Computed values

According to r²SCAN+rVV10, a vanadium dopant on a tungsten site in NbWSe4 in P-6m2, hexagonal (1 in 4) (remark: doubtful: the cells may differ in a second way, such as a distortion that only some of them made, so their differences needn't come from the stated change) has a substitution energy E_sub of -0.39 eV.